DFT results

r2SCAN+rVV10 gives wurtzite-structure AlN with 6.25% cation-site occupancy by hafnium and 2.08% charge-compensating metal-site vacancies ((0001) film, εxx = εyy = +1%, single SQS cell (Al44Hf3N48)) (remark: this method missed its lab check) an optical permittivity perpendicular to c of 4.42 and an optical permittivity along c of 4.61.

ωB97M-V//r2SCAN+rVV10 with a CCSD(T) cluster correction predicts that the reaction N-H* + BuCHCH2 → N-(BuCHCH2·H)* (BuCHCH2 = 1-hexene) on a-Si3N4 with 4.3 NH2/nm² and 4.3 NH/nm² (cell footprint 1.16 nm²) (remark: not checked against measurements; its edge-sharing tetrahedra may be unusually reactive; one patch of a glass that a learned potential made; the slab has a lower form) has a reaction energy (from the separated reactants to the adsorbed products) of -1.08 eV.

LAK on r2SCAN geometries gives an O atom (bonded to 2 Ga and 1 Zn at 1.81 to 2.02 Å) in amorphous mixed oxide of indium, gallium and zinc in the atomic proportions 1:3:2 (sample 4, generated by quenching, no defect introduced) (remark: such values missed their lab check; a learned potential made the glass) a quadrupole coupling C_Q of ¹⁷O of 5.05 MHz.

DFT-PBEsol predicts that a cell of 16 MgO formula units in the NaCl structure with 1 Be substituting for Mg ((111) film clamped to the lattice of TiN, space group Cm, pseudocubic axes a ≤ b ≤ c) (remark: not checked against measurements) has a lattice constant a of 4.201 Å, a lattice constant b of 4.201 Å, a lattice constant c of 4.201 Å, a volume per formula unit of 18.53 Å³ and a largest deviation of a cell angle from 90° of 0.3 degrees.

LDA + Kubo-Greenwood on PBEsol geometries predicts that amorphous Cu80Al20 (melt-quenched, atoms at rest) (remark: the same calculation in r2SCAN missed its lab check on glasses; one sample is partly crystalline; a learned potential made the glass) has a residual resistivity of 35.8 μΩ cm.

DFT-PBEsol predicts that GaN:Ca,Ti (8.33 and 8.33 cat%, respectively), layered hexagonal structure with the layers fixed flat (fully relaxed Ga40Ca4Ti4N48 supercell, one special quasi-random structure) (remark: not checked against measurements) has a lattice constant a of 3.386 Å and a lattice constant c of 4.621 Å.

RPBE ΔSCF on r2SCAN+rVV10 geometries predicts that a Cl atom (bonded to Si and Co of the surface) of reacted ZrCl4 (split into Cl3Zr (on Co and Si) and Cl (on Co and Si)) on clean Si-Co-Si trilayer-terminated CoSi2(111) (at a coverage of 0.91/nm²) (remark: not checked against measurements; other products may be lower) has a core-level Cl 2p3/2 binding-energy shift (relative to Cl bonded to Zr in gaseous ZrCl4, after adding the adsorbate-free surface's work function) of -1.98 eV.

RPBE on r2SCAN geometries predicts that an extra Ti atom in amorphous Ti42Si8N50 (relaxed from the largest voids, mean over sites) (remark: not checked against measurements; a learned potential made the glass) has a solution energy (against bulk Ti) of -1.26 eV.